Relaxed structures from a DFT study of interstitial H near the interface of amorphous SiO2 on β-Ga2O3(-201)

They can include metastable forms and reference structures, such as a clean host or a free molecule. Learned potentials proposed many of the starting structures, and made any amorphous part.

A periodic cell (Ga120HO312Si66, net moment 1 μB), relaxed in HSE06:
499
Lattice="10.9108 10.5813 0 -10.2616 10.5813 0 0 0 27.0751" pbc="T T T"
Ga 4.078 6.841 0.274
Ga -6.473 6.851 0.307
Ga 8.318 11.206 0.342
Ga -2.263 11.194 0.381
Ga -0.327 2.909 0.664
Ga 1.752 4.775 0.703
Ga 0.012 13.482 0.652
Ga 2.099 15.351 0.682
O -0.806 1.129 0.828
O 3.502 5.176 0.833
O 5.796 7.18 0.827
O 8.04 9.433 0.832
O -0.479 11.707 0.839
O 3.848 15.76 0.831
O -4.759 7.2 0.916
O -2.535 9.419 0.912
O -1.257 17.123 1.021
O 1.426 3.037 1.116
O -1.612 6.548 1.058
O 1.759 13.623 1.118
O -8.181 10.915 1.215
O 2.386 10.921 1.215
O 0.502 19.472 1.244
Ga 6.371 8.84 1.251
Ga -4.204 8.861 1.339
O 0.176 8.902 1.271
O -7.54 8.012 1.392
O 3.041 8.009 1.391
O -3.312 12.242 1.422
O 7.267 12.26 1.375
O -4.287 4.502 1.467
O -5.445 10.13 1.544
O 5.13 10.114 1.489
O -6.143 12.98 1.496
O 4.442 12.976 1.478
O -3.964 15.07 1.465
O -1.511 3.874 1.606
O -1.183 14.45 1.579
O 0.838 5.991 1.712
O 1.174 16.564 1.679
Ga -5.704 14.696 2.22
Ga 4.892 14.682 2.219
Ga -1.237 19.037 2.2
Ga -3.15 3.249 2.306
Ga -4.006 6.124 2.341
Ga -1.547 8.483 2.287
Ga -10.127 10.672 2.273
Ga 0.489 10.671 2.279
Ga -4.937 11.817 2.343
Ga 5.647 11.801 2.293
Ga -2.818 13.841 2.317
Ga -3.68 16.716 2.291
Ga 1.502 7.556 2.439
Ga -7.064 9.628 2.423
Ga 3.557 9.609 2.433
Ga -7.788 12.695 2.413
Ga 2.802 12.682 2.405
Ga 1.814 18.133 2.418
Ga -0.566 16.047 2.518
Ga -0.894 5.481 2.552
O 7.227 7.952 2.802
O -3.387 8.025 2.986
O 9.502 10.05 3.226
O 0.775 1.536 3.304
O -8.889 9.321 3.333
O 1.714 9.319 3.336
O -1.054 10.076 3.266
O 1.104 12.128 3.306
O 2.971 3.703 3.394
O -5.518 5.707 3.383
O 5.084 5.708 3.37
O -0.555 7.301 3.428
O 3.309 14.27 3.394
O -0.206 17.869 3.392
O -2.634 5.345 3.462
O -6.789 11.341 3.47
O 3.785 11.331 3.455
O -4.477 13.472 3.467
O 6.107 13.494 3.451
O -2.303 15.904 3.453
O -3.893 10.7 3.648
O 6.63 10.743 3.602
O -2.066 2.269 3.661
O 0.131 4.389 3.749
O -6.055 8.559 3.689
O 4.597 8.566 3.695
O -1.729 12.876 3.667
O 0.462 14.982 3.741
O 2.342 6.554 3.804
O 2.638 17.124 3.797
Ga 8.317 11.175 4.146
Ga -0.373 2.69 4.199
Ga 1.846 4.84 4.24
Ga -2.223 11.201 4.174
Ga -0.034 13.283 4.203
Ga 2.182 15.399 4.237
Ga -6.548 6.892 4.268
Ga 4.074 6.907 4.27
Ga 6.29 9.049 4.276
Ga -4.396 9.066 4.264
H 8.28 8.801 5.229
Ga -9.039 9.435 5.229
Ga 1.543 9.421 5.228
Ga -0.2 17.786 5.232
Ga -2.811 5.227 5.299
Ga -0.652 7.323 5.293
Ga -6.84 11.52 5.312
Ga 3.742 11.514 5.296
Ga -4.658 13.661 5.275
Ga 5.919 13.659 5.259
Ga -2.497 15.822 5.292
O -3.303 3.552 5.862
O -1.124 5.652 5.898
O 1.027 7.772 5.858
O -7.367 9.845 5.855
O 3.208 9.848 5.858
O -5.16 11.989 5.88
O 5.416 11.994 5.882
O -2.976 14.147 5.875
O -0.796 16.212 5.904
O 1.389 18.355 5.867
O -3.997 6.412 6.039
O -1.856 8.511 6.009
O -10.196 10.62 6.043
O 0.382 10.614 6.024
O -1.439 19.04 5.999
O -0.491 2.805 6.078
O 1.684 4.915 6.106
O 6.591 6.42 6.078
O -6.726 7.026 6.114
O 3.857 7.027 6.119
O -4.565 9.165 6.088
O -2.364 11.3 6.054
O 8.228 11.266 6.055
O -7.99 12.725 6.093
O 2.592 12.718 6.094
O -0.158 13.39 6.078
O -5.818 14.828 6.094
O 4.771 14.832 6.092
O 2.012 15.495 6.103
O 5.983 9.181 6.175
Ga -1.194 10.042 7.039
Ga 0.718 1.576 7.085
Ga -2.291 2.469 7.07
Ga 2.899 3.671 7.123
Ga -0.077 4.549 7.107
Ga -5.523 5.787 7.102
Ga 5.037 5.777 7.114
Ga 2.084 6.67 7.083
Ga -3.383 7.925 7.107
Ga -6.346 8.803 7.122
Ga 4.218 8.82 7.138
Ga 9.42 10.123 7.125
Ga -4.163 10.945 7.131
Ga 6.399 10.935 7.136
Ga 1.029 12.135 7.082
Ga -1.958 13.043 7.075
Ga 3.229 14.244 7.119
Ga 0.257 15.11 7.122
Ga 2.431 17.24 7.102
Ga 7.097 7.911 7.223
O -1.09 1.237 8.11
O 3.27 5.41 8.129
O 0.536 6.085 8.124
O 5.409 7.533 8.148
O -5.137 7.551 8.098
O -7.896 8.203 8.113
O 2.671 8.207 8.11
O -2.974 9.683 8.085
O 7.643 9.658 8.093
O -5.734 10.361 8.116
O -0.765 11.806 8.092
O 3.604 15.993 8.128
O 0.862 16.668 8.118
O 1.1 3.316 8.162
O -1.638 3.953 8.163
O 4.845 10.368 8.161
O -3.487 12.464 8.168
O 7.099 12.451 8.163
O 1.431 13.897 8.168
O -1.309 14.533 8.171
O 0.156 19.527 8.244
O -4.483 4.718 8.327
O -2.337 6.819 8.303
O -0.181 8.957 8.261
O -8.562 11.073 8.334
O 2.018 11.076 8.341
O -4.166 15.304 8.338
O -2.008 17.402 8.298
O -6.341 13.197 8.39
O 4.244 13.203 8.396
Ga -0.645 7.28 8.831
Ga -0.315 17.857 8.837
Ga -2.807 5.151 8.911
Ga -9.064 9.391 8.861
Ga 1.506 9.396 8.865
Ga -2.485 15.727 8.91
Ga -6.883 11.529 8.978
Ga 3.69 11.541 8.993
Ga -4.661 13.645 8.975
Ga 5.928 13.642 8.97
Ga -0.91 11.918 9.931
Ga -1.235 1.343 9.957
Ga 0.955 3.423 10.038
Ga 3.124 5.518 9.982
Ga -5.313 7.667 9.958
Ga 5.257 7.66 10.01
Ga -3.157 9.817 9.952
Ga 7.431 9.816 9.971
Ga 1.28 14.002 10.042
Ga 3.458 16.098 9.982
O -3.594 8.092 10.41
O 6.99 8.085 10.405
O 9.159 10.243 10.399
O -1.438 10.25 10.413
O -5.762 5.966 10.474
O 4.812 5.954 10.493
O 0.419 1.772 10.587
O 2.629 3.874 10.621
O 0.734 12.355 10.592
O 2.954 14.458 10.624
O -0.762 7.302 10.687
O -6.397 8.911 10.687
O 4.181 8.915 10.716
O 1.314 9.414 10.7
O -0.435 17.884 10.686
O 1.641 19.989 10.693
O -2.917 5.198 10.785
O 2.031 6.764 10.774
O -4.284 10.942 10.822
O 6.309 10.94 10.84
O -7.115 11.721 10.792
O 3.464 11.729 10.807
O -4.633 13.816 10.831
O 5.959 13.817 10.826
O -2.59 15.782 10.784
O 2.36 17.343 10.771
O -0.224 4.57 10.938
O 0.104 15.156 10.938
O -1.943 12.869 11.265
O 8.644 12.866 11.277
Ga -2.608 7.035 11.608
Ga -0.367 9.171 11.608
Ga -2.284 17.614 11.611
Ga -0.038 19.749 11.61
Ga 0.497 6.179 11.691
Ga -7.884 8.364 11.741
Ga 0.827 16.761 11.693
Ga 2.684 8.369 11.76
Ga -4.526 15.492 11.82
Ga 6.063 15.501 11.804
Ga -8.772 11.279 11.91
Ga 1.808 11.283 11.919
Ga -1.813 4.137 11.989
Ga -5.923 10.447 11.954
Ga 4.656 10.451 11.972
Ga -3.843 12.414 11.973
Ga 6.743 12.422 11.985
Ga -6.724 13.373 12.021
Ga 3.858 13.377 12.027
Ga -1.487 14.717 11.981
O -1.938 8.643 12.462
O 8.639 8.651 12.45
O -4.218 6.471 12.63
O 6.363 6.476 12.625
O 0.113 10.749 12.642
O 10.701 10.75 12.634
O -7.649 9.998 12.683
O 2.93 10.005 12.699
O 4.192 4.409 12.844
O 0.693 7.856 12.835
O -5.504 12.163 12.781
O 5.081 12.168 12.788
O 4.522 14.997 12.833
O 1.01 18.437 12.835
O 1.925 2.303 12.934
O -1.624 5.945 12.948
Ga -1.143 11.992 12.917
Ga 9.446 11.988 12.94
O 2.245 12.89 12.941
O -1.301 16.529 12.949
O 1.416 5.156 13.021
O -6.935 7.278 13.009
O 3.645 7.278 13.015
O 1.744 15.74 13.023
O -4.889 9.369 13.179
O 5.694 9.371 13.191
O -3.292 14.271 13.174
O 7.297 14.263 13.174
O -0.9 3.099 13.349
O -2.781 11.322 13.336
O 7.806 11.32 13.349
O -0.579 13.683 13.344
Ga -3.113 9.511 13.527
Ga 7.472 9.509 13.534
Ga 3.091 5.677 13.592
Ga 3.42 16.26 13.59
Ga 0.84 3.538 13.738
Ga -5.203 7.635 13.719
Ga 5.379 7.634 13.72
Ga 1.159 14.124 13.742
Si -2.188 6.573 14.415
Si -1.859 17.152 14.419
O 7.383 7.848 14.521
O -3.208 7.851 14.521
Si 0.542 7.88 14.466
Si 0.869 18.463 14.466
Si -3.612 3.868 14.827
Si -3.286 14.447 14.827
O 0.843 9.379 14.948
O 1.168 19.964 14.945
O -0.824 7.219 15.04
O -0.495 17.799 15.044
O 1.648 6.861 15.068
O 1.977 17.448 15.066
O -2.807 5.254 15.159
O -2.479 15.833 15.162
O 0.743 4.185 15.449
O 4.83 7.242 15.405
O -5.757 7.251 15.407
O -2.622 13.13 15.519
O 7.966 13.135 15.521
O -4.775 14.552 15.497
O 5.81 14.551 15.496
O 1.064 14.775 15.45
O 3.135 5.157 15.644
O -1.017 10.98 15.63
O 9.576 10.99 15.625
O 3.461 15.739 15.639
Si 1.496 5.495 15.949
Si 1.824 16.081 15.948
Si -10.11 10.446 16.097
Si 0.473 10.444 16.098
O 1.141 1.144 16.298
O 1.46 11.726 16.295
Si 4.17 4.099 16.404
Si -2.173 11.855 16.396
Si 8.416 11.858 16.394
O -7.041 13.382 16.434
O 3.543 13.383 16.43
Si 4.494 14.68 16.404
Si -5.732 8.041 16.768
Si 4.853 8.041 16.761
O -6.682 9.379 16.843
O 3.904 9.379 16.833
O -3.419 10.943 16.898
O 7.173 10.942 16.89
O 6.377 8.493 17.14
O -4.209 8.494 17.154
Si -8.154 12.589 17.3
Si 2.43 12.588 17.295
O 0.938 5.928 17.373
O 0.504 9.558 17.435
O 1.277 16.516 17.375
O 0.827 20.139 17.432
O -1.377 12.314 17.713
O 9.209 12.318 17.712
O 4.483 4.587 17.92
O 4.805 15.167 17.921
O -6.337 7.151 17.999
O 4.249 7.154 17.994
Si -3.847 9.806 18.009
Si 6.742 9.803 17.998
O -2.509 4.154 18.188
O -7.246 11.641 18.211
O 3.339 11.638 18.204
O -2.192 14.726 18.179
O 1.282 2.944 18.336
Si -6.785 10.116 18.292
Si 3.803 10.115 18.283
O 1.607 13.526 18.332
O -1.452 6.428 18.71
O -1.121 16.999 18.695
Si -5.723 5.911 18.811
Si 4.868 5.915 18.803
O -4.123 6.131 18.823
Si 0.168 6.272 18.755
O -5.235 10.14 18.832
O 5.354 10.139 18.821
O -3.793 16.718 18.807
Si 0.498 16.854 18.753
Si -2.159 2.738 18.869
Si 0.992 9.207 18.933
Si -1.835 13.317 18.869
Si 1.31 19.793 18.934
O -2.605 9.547 19.025
O 7.984 9.537 19.012
Si -2.696 5.472 19.11
O 2.579 9.447 19.134
O -8.014 9.451 19.138
Si -2.371 16.05 19.095
O 0.75 7.659 19.285
O 1.067 18.246 19.288
O -3.198 12.784 19.571
O 7.383 12.79 19.562
Si 0.605 3.45 19.729
O 0.532 5.061 19.739
Si 0.934 14.033 19.726
O 0.865 15.644 19.739
O -0.038 10.092 19.831
O 0.279 20.684 19.825
O -0.889 2.842 19.855
O -0.562 13.429 19.852
O 4.3 5.893 20.315
Si -1.585 9.805 20.266
Si 8.994 9.804 20.258
O 4.615 16.465 20.323
O -2.696 4.978 20.648
O -2.371 15.557 20.633
O 1.383 3.066 21.065
O 8.417 11.039 21.099
O -2.137 11.05 21.11
Si -3.311 12.14 21.064
Si 7.256 12.142 21.052
O 1.717 13.641 21.057
O -1.498 8.565 21.304
O -4.749 11.448 21.305
O 5.805 11.471 21.277
O -1.163 19.147 21.295
O -7.255 10.274 21.717
O 3.306 10.286 21.717
Si 4.392 5.592 21.92
Si 4.708 16.165 21.93
Si -3.295 4.352 22.022
Si -2.966 14.94 22.012
O -6.715 12.881 22.115
O -2.932 13.324 22.088
O 7.643 13.317 22.083
O -4.529 15.304 22.148
Si -6.122 11.401 22.158
Si 4.452 11.397 22.16
O 3.853 12.876 22.176
O 6.052 15.301 22.157
Si 2.347 3.338 22.325
O 3.035 4.797 22.325
Si 2.651 13.918 22.339
O 3.348 15.373 22.337
O 0.871 8.802 22.529
O 1.211 19.38 22.523
Si -0.437 19.251 22.748
Si -0.773 8.66 22.758
Si -8.417 9.782 22.804
Si 2.153 9.786 22.808
O -6.076 6.868 22.91
O 4.525 6.88 22.894
O -2.331 4.919 23.175
O -2.002 15.523 23.154
O -9.056 11.178 23.267
O 1.51 11.176 23.284
O -1.323 9.999 23.502
O 9.294 10.025 23.473
O -1.27 7.342 23.556
O -0.957 17.948 23.556
O 1.51 3.094 23.714
O -5.745 11.127 23.703
O 4.875 11.082 23.683
O 1.783 13.68 23.712
O -7.53 9.196 24.014
O 3.047 9.192 24.008
Si -2.32 6.226 24.126
Si -1.999 16.819 24.119
O -3.854 6.652 24.243
O 6.724 6.647 24.261
Si 0.956 1.719 24.378
Si -5.364 7.193 24.363
Si 5.205 7.174 24.37
Si 1.238 12.303 24.382
O -5.056 8.779 24.591
Si -6.188 9.898 24.633
Si 4.385 9.889 24.636
O -0.621 1.61 24.722
O 5.503 8.754 24.654
O -0.34 12.179 24.724
Si -1.27 10.825 24.889
Si 9.348 10.844 24.864
O 4.242 6.661 25.542
O -1.869 5.815 25.603
O -6.29 6.71 25.578
O 8.033 11.339 25.619
O -1.523 16.385 25.58
O -2.581 11.313 25.661
O -8.554 11.989 25.791
O 1.981 12.004 25.803
O -0.665 9.704 25.91
O 9.95 9.712 25.877
O -6.489 10.441 26.127
O 4.062 10.479 26.107
O 0.227 7.236 26.315
O -8.769 9.368 26.329
O 1.794 9.374 26.329
O 0.574 17.816 26.278
O 0.113 4.645 26.727
Si 0.363 8.786 26.699
Si -7.986 10.738 26.665
Si 2.57 10.751 26.664
O 0.464 15.214 26.698
Si -0.449 16.622 26.738
Si 0.703 19.365 26.671
Si -0.805 6.05 26.772

A periodic cell (Ga120HO312Si66, charge -1), relaxed in HSE06:
499
Lattice="10.9108 10.5813 0 -10.2616 10.5813 0 0 0 27.0751" pbc="T T T"
Ga 4.067 6.85 0.268
Ga -6.467 6.86 0.318
Ga 8.32 11.21 0.339
Ga -2.261 11.208 0.394
Ga -0.332 2.918 0.671
Ga 1.746 4.78 0.706
Ga 0.017 13.491 0.673
Ga 2.097 15.367 0.709
O -0.799 1.138 0.787
O 3.495 5.181 0.816
O 5.791 7.185 0.776
O 8.034 9.443 0.835
O -0.474 11.713 0.837
O 3.849 15.772 0.837
O -4.748 7.212 0.915
O -2.53 9.429 0.918
O -1.265 17.117 1.023
O 1.43 3.038 1.097
O -1.618 6.546 1.068
O 1.766 13.631 1.126
Ga 6.362 8.839 1.241
O -8.188 10.913 1.207
O 2.372 10.925 1.214
O 0.51 19.459 1.24
Ga -4.2 8.872 1.35
O 0.177 8.905 1.275
O 7.255 12.297 1.318
O -7.533 8.025 1.391
O 3.048 8.013 1.406
O -3.31 12.26 1.427
O -3.97 15.075 1.445
O -4.273 4.509 1.468
O -5.441 10.144 1.546
O 5.112 10.114 1.453
O -6.146 12.989 1.495
O 4.433 12.994 1.481
O -1.507 3.867 1.639
O -1.181 14.462 1.584
O 0.838 5.994 1.721
O 1.165 16.587 1.692
Ga -10.113 10.69 2.241
Ga 5.648 11.812 2.233
Ga -5.706 14.709 2.213
Ga 4.903 14.697 2.239
Ga -1.252 19.058 2.237
Ga -3.992 6.127 2.337
Ga -1.542 8.496 2.3
Ga 0.504 10.677 2.278
Ga -4.935 11.833 2.346
Ga 7.759 13.815 2.329
Ga -2.816 13.869 2.327
Ga -3.684 16.727 2.26
Ga -7.059 9.638 2.428
Ga -7.791 12.71 2.415
Ga 2.801 12.698 2.425
Ga 1.812 18.156 2.421
Ga 1.508 7.559 2.451
Ga 3.579 9.611 2.457
Ga -0.576 16.074 2.543
Ga -0.893 5.482 2.567
O 7.199 7.932 2.759
O -3.378 8.039 2.99
O 9.529 10.091 3.154
O 0.774 1.555 3.281
O 5.075 5.722 3.338
O -8.876 9.329 3.328
O 1.723 9.319 3.341
O -1.045 10.087 3.268
O 1.097 12.138 3.306
O 2.967 3.719 3.385
O -5.511 5.731 3.377
O -0.547 7.31 3.433
O 3.303 14.292 3.398
O -2.324 15.875 3.439
O -0.255 17.885 3.433
O -2.628 5.363 3.475
O 3.752 11.332 3.458
O -6.791 11.353 3.469
O -4.481 13.486 3.467
O 6.102 13.548 3.451
O -3.887 10.71 3.648
O 6.56 10.839 3.553
O -2.09 2.21 3.671
O -6.045 8.573 3.689
O 4.657 8.579 3.702
O -1.731 12.886 3.671
O 0.465 14.984 3.729
O 0.127 4.383 3.759
O 2.355 6.562 3.811
O 2.648 17.139 3.785
Ga -0.405 2.675 4.19
Ga 1.842 4.847 4.242
Ga 8.286 11.075 4.174
Ga -2.217 11.211 4.175
Ga -0.036 13.295 4.204
Ga 2.171 15.425 4.239
Ga -6.544 6.906 4.267
Ga 4.096 6.925 4.265
Ga -4.389 9.077 4.269
Ga 6.352 9.129 4.283
H 7.914 9.241 4.633
Ga -9.038 9.424 5.226
Ga 1.551 9.425 5.234
Ga -2.808 5.231 5.31
Ga -0.646 7.326 5.3
Ga -6.844 11.522 5.314
Ga 3.754 11.513 5.299
Ga -4.66 13.664 5.277
Ga 5.931 13.66 5.261
Ga -2.49 15.811 5.283
Ga -0.304 17.882 5.307
O 1.382 18.349 5.847
O -3.299 3.561 5.873
O -1.12 5.658 5.905
O 1.032 7.776 5.862
O -7.364 9.845 5.852
O 3.213 9.85 5.86
O -5.161 11.99 5.879
O 5.419 12.003 5.894
O -2.976 14.141 5.877
O -0.794 16.203 5.88
O -3.995 6.42 6.045
O 6.599 6.421 6.044
O -1.852 8.514 6.012
O -10.197 10.608 6.033
O 0.386 10.617 6.025
O -0.487 2.806 6.072
O 1.688 4.919 6.106
O -6.725 7.036 6.112
O 3.865 7.027 6.112
O -4.559 9.172 6.091
O -2.361 11.3 6.054
O 8.221 11.295 6.085
O -7.992 12.724 6.098
O 2.598 12.72 6.095
O -0.158 13.392 6.078
O -5.811 14.836 6.095
O 4.778 14.837 6.094
O 2.014 15.501 6.103
O 5.967 9.187 6.167
O -1.395 18.973 6.28
Ga -1.188 10.045 7.039
Ga 0.704 1.559 7.081
Ga -2.287 2.446 7.064
Ga 2.902 3.676 7.119
Ga -0.073 4.542 7.105
Ga -5.528 5.794 7.101
Ga 5.064 5.798 7.106
Ga 2.099 6.673 7.081
Ga -3.381 7.929 7.111
Ga 7.193 7.933 7.142
Ga -6.348 8.807 7.123
Ga 4.255 8.819 7.125
Ga 9.405 10.046 7.088
Ga -4.16 10.946 7.13
Ga 6.412 10.935 7.149
Ga 1.033 12.144 7.077
Ga -1.956 13.045 7.076
Ga 3.23 14.254 7.111
Ga 0.248 15.13 7.113
Ga 2.412 17.256 7.091
O -1.077 1.227 8.102
O 3.279 5.415 8.126
O 0.545 6.086 8.122
O 5.445 7.535 8.124
O -5.135 7.56 8.1
O -7.892 8.208 8.117
O 2.691 8.21 8.105
O -2.969 9.684 8.088
O 7.609 9.697 8.132
O -5.728 10.365 8.119
O -0.764 11.804 8.089
O 3.598 16.007 8.123
O 0.847 16.687 8.112
O 1.106 3.318 8.161
O -1.633 3.95 8.16
O 4.84 10.38 8.161
O -3.484 12.461 8.171
O 7.099 12.469 8.182
O 1.426 13.909 8.162
O -1.308 14.527 8.177
O -4.489 4.735 8.337
O -2.333 6.824 8.307
O -0.173 8.96 8.262
O -8.551 11.08 8.338
O 2.013 11.086 8.344
O -4.163 15.3 8.335
O 0.171 19.579 8.344
O -6.338 13.202 8.389
O 4.236 13.221 8.403
O -2.043 17.394 8.37
Ga -0.636 7.28 8.824
Ga -0.34 17.888 8.811
Ga -2.802 5.148 8.899
Ga -9.042 9.401 8.888
Ga 1.522 9.396 8.854
Ga -2.485 15.716 8.924
Ga -6.878 11.537 8.975
Ga 3.69 11.551 8.984
Ga -4.659 13.646 8.969
Ga 5.926 13.654 8.969
Ga -1.232 1.341 9.934
Ga -0.906 11.92 9.925
Ga 0.962 3.42 10.031
Ga 3.137 5.522 9.973
Ga -5.313 7.675 9.957
Ga 5.276 7.671 9.973
Ga -3.153 9.821 9.952
Ga 7.421 9.835 9.98
Ga 1.278 14.01 10.033
Ga 3.455 16.11 9.972
O -3.594 8.097 10.415
O -1.434 10.254 10.416
O -5.769 5.978 10.479
O 4.822 5.97 10.49
O 6.982 8.113 10.456
O 9.138 10.272 10.457
O 0.414 1.776 10.596
O 2.634 3.881 10.62
O 0.733 12.364 10.593
O 2.948 14.473 10.626
O -0.755 7.304 10.682
O -6.393 8.917 10.698
O 4.196 8.916 10.706
O 1.323 9.414 10.693
O -0.433 17.893 10.687
O 1.662 20.013 10.725
O -2.913 5.201 10.779
O 2.044 6.765 10.774
O -4.275 10.942 10.833
O -7.107 11.725 10.793
O 3.464 11.739 10.803
O -4.636 13.816 10.829
O 5.946 13.827 10.832
O -2.601 15.77 10.802
O 2.367 17.354 10.778
O -0.213 4.575 10.932
O 6.299 10.957 10.857
O 0.102 15.159 10.939
O -1.94 12.868 11.264
O 8.645 12.88 11.265
Ga -2.602 7.033 11.6
Ga -0.357 9.169 11.601
Ga -2.271 17.619 11.609
Ga -0.034 19.754 11.612
Ga 0.507 6.182 11.681
Ga 2.704 8.372 11.744
Ga 0.825 16.77 11.68
Ga -7.879 8.373 11.759
Ga -4.515 15.502 11.806
Ga 6.059 15.507 11.799
Ga -8.766 11.274 11.911
Ga 1.817 11.285 11.909
Ga -1.803 4.137 11.971
Ga -5.914 10.452 11.96
Ga 4.667 10.456 11.967
Ga -3.838 12.423 11.978
Ga 6.739 12.437 11.997
Ga -6.715 13.375 12.011
Ga 3.86 13.381 12.016
Ga -1.483 14.719 11.987
O -1.929 8.64 12.46
O 8.666 8.639 12.485
O -4.212 6.469 12.632
O 6.376 6.468 12.645
O 0.123 10.747 12.638
O -7.632 10.008 12.702
O 2.939 10.006 12.69
O 10.714 10.752 12.654
O 4.203 4.412 12.836
O 0.693 7.853 12.833
O -5.497 12.167 12.786
O 5.075 12.177 12.797
O 4.521 15.001 12.836
O 1.022 18.435 12.839
O 1.934 2.307 12.93
O -1.624 5.942 12.943
Ga -1.135 11.989 12.901
Ga 9.449 11.991 12.9
O 2.249 12.892 12.937
O 1.419 5.16 13.021
O -6.931 7.284 13.022
O 3.651 7.284 13.016
O 1.738 15.746 13.023
O -1.298 16.524 12.952
O -4.882 9.37 13.188
O 5.698 9.378 13.201
O -3.288 14.256 13.178
O 7.29 14.254 13.176
O -0.899 3.102 13.339
O -2.77 11.321 13.341
O 7.814 11.327 13.347
O -0.577 13.679 13.345
Ga -3.104 9.51 13.521
Ga 7.479 9.514 13.529
Ga 3.099 5.677 13.573
Ga 3.416 16.262 13.578
Ga 0.841 3.537 13.726
Ga -5.194 7.634 13.723
Ga 5.388 7.636 13.718
Ga 1.161 14.125 13.732
Si -2.187 6.567 14.408
Si -1.866 17.152 14.415
O -3.202 7.849 14.521
Si 0.543 7.875 14.461
O 7.381 7.851 14.531
Si 0.866 18.455 14.466
Si -3.613 3.862 14.824
Si -3.286 14.443 14.827
O 0.84 9.375 14.947
O -0.822 7.21 15.037
O -0.497 17.79 15.046
O 1.167 19.954 14.953
O 1.65 6.863 15.07
O 1.976 17.444 15.072
O -2.808 5.25 15.155
O -2.483 15.831 15.162
O 0.745 4.181 15.441
O -5.747 7.245 15.413
O 4.83 7.243 15.405
O 1.069 14.766 15.448
O -2.62 13.13 15.53
O 7.966 13.132 15.527
O -4.775 14.543 15.499
O 5.811 14.546 15.502
O 3.135 5.153 15.642
O -1.019 10.972 15.64
O 9.568 10.974 15.638
O 3.462 15.736 15.648
Si 1.497 5.491 15.94
Si 1.825 16.074 15.947
Si -10.114 10.438 16.097
Si 0.473 10.437 16.098
O 1.135 1.139 16.296
O 1.46 11.719 16.299
Si 4.168 4.095 16.4
Si -2.173 11.851 16.4
Si 8.413 11.853 16.395
O -7.043 13.377 16.436
O 3.545 13.377 16.438
Si 4.494 14.677 16.406
Si -5.73 8.036 16.771
Si 4.853 8.039 16.76
O -6.681 9.373 16.846
O 3.904 9.377 16.837
O -3.422 10.943 16.904
O 7.166 10.943 16.898
O 6.375 8.491 17.147
O -4.209 8.491 17.163
Si -8.159 12.583 17.295
Si 2.428 12.583 17.297
O 0.935 5.919 17.367
O 0.508 9.55 17.435
O 1.274 16.506 17.376
O 0.828 20.137 17.438
O -1.38 12.306 17.721
O 9.205 12.314 17.714
O 4.482 4.582 17.918
O 4.807 15.162 17.925
O -6.336 7.147 18.004
O 4.249 7.151 17.993
Si -3.849 9.807 18.014
Si 6.739 9.801 18.002
O -2.512 4.151 18.193
O -7.255 11.634 18.209
O 3.333 11.633 18.212
O -2.194 14.721 18.183
O 1.276 2.937 18.334
Si -6.788 10.112 18.293
Si 3.802 10.111 18.287
O 1.603 13.521 18.334
Si 0.168 6.265 18.748
O -1.453 6.424 18.711
O -1.124 16.994 18.697
Si -5.724 5.906 18.814
Si 4.866 5.91 18.8
O -4.124 6.128 18.831
O -5.238 10.142 18.835
O 5.352 10.136 18.827
O -3.795 16.712 18.809
Si 0.497 16.848 18.752
Si -2.163 2.734 18.871
Si 0.994 9.198 18.933
Si -1.838 13.312 18.874
Si 1.31 19.788 18.937
O -2.607 9.548 19.03
O 7.982 9.533 19.015
Si -2.697 5.468 19.115
O -8.014 9.444 19.143
O 2.58 9.438 19.137
Si -2.372 16.045 19.097
O 0.752 7.65 19.283
O 1.066 18.24 19.288
O -3.201 12.781 19.578
O 7.379 12.787 19.566
Si 0.601 3.444 19.726
O 0.529 5.055 19.735
Si 0.931 14.028 19.727
O 0.862 15.64 19.741
O -0.036 10.083 19.831
O 0.279 20.677 19.83
O -0.893 2.836 19.857
O -0.565 13.426 19.856
O 4.297 5.888 20.312
Si -1.583 9.802 20.268
Si 8.993 9.799 20.261
O 4.613 16.459 20.326
O -2.371 15.553 20.635
O -2.694 4.976 20.655
O 1.379 3.063 21.062
O 8.415 11.034 21.101
O -2.126 11.052 21.111
Si -3.307 12.135 21.071
Si 7.254 12.137 21.054
O 1.716 13.637 21.057
O -1.502 8.563 21.306
O -4.739 11.433 21.318
O 5.802 11.469 21.275
O -1.165 19.139 21.295
O -7.248 10.26 21.714
O 3.301 10.285 21.714
Si 4.392 5.588 21.918
Si 4.706 16.16 21.933
Si -3.295 4.348 22.027
Si -2.967 14.937 22.014
O -6.713 12.874 22.09
O -2.931 13.32 22.094
O 7.642 13.312 22.085
O -4.532 15.297 22.144
Si -6.123 11.393 22.157
Si 4.449 11.394 22.158
O 3.851 12.873 22.176
O 6.051 15.296 22.159
Si 2.349 3.33 22.318
O 3.036 4.79 22.322
Si 2.647 13.913 22.342
O 3.346 15.368 22.339
O 0.864 8.804 22.529
O 1.213 19.366 22.519
Si -0.437 19.241 22.749
Si -0.78 8.658 22.763
Si -8.416 9.771 22.799
Si 2.147 9.787 22.807
O -6.081 6.863 22.91
O 4.527 6.877 22.887
O -2.332 4.911 23.183
O -9.055 11.172 23.247
O -2.008 15.521 23.158
O 1.507 11.179 23.278
O -1.338 9.992 23.507
O 9.298 10.018 23.468
O -1.269 7.334 23.553
O -0.965 17.942 23.558
O 1.517 3.081 23.707
O -5.765 11.138 23.71
O 4.874 11.076 23.679
O 1.778 13.677 23.712
O -7.532 9.19 24.012
O 3.043 9.191 24.004
Si -2.322 6.223 24.13
Si -2.005 16.814 24.129
O -3.856 6.653 24.23
O 6.716 6.64 24.269
Si 0.961 1.704 24.369
Si -5.364 7.197 24.361
Si 5.197 7.172 24.371
Si 1.228 12.301 24.383
O -5.051 8.786 24.562
Si -6.192 9.895 24.631
Si 4.379 9.888 24.636
O -0.615 1.596 24.712
O 5.496 8.752 24.652
O -0.352 12.177 24.709
Si -1.276 10.823 24.894
Si 9.351 10.832 24.864
O 4.216 6.664 25.528
O -1.881 5.823 25.61
O -6.281 6.726 25.583
O 8.034 11.33 25.609
O -1.524 16.372 25.584
O -2.583 11.309 25.67
O -8.54 11.971 25.772
O 1.964 11.997 25.803
O -0.654 9.707 25.907
O 9.948 9.695 25.871
O -6.488 10.419 26.132
O 4.052 10.489 26.097
O 0.218 7.237 26.32
O -8.775 9.358 26.319
O 1.8 9.363 26.333
O 0.567 17.805 26.272
O 0.098 4.65 26.734
Si 0.364 8.785 26.706
Si -7.989 10.723 26.661
Si 2.562 10.749 26.67
O 0.469 15.216 26.71
Si -0.453 16.614 26.749
Si 0.7 19.351 26.673
Si -0.816 6.053 26.782
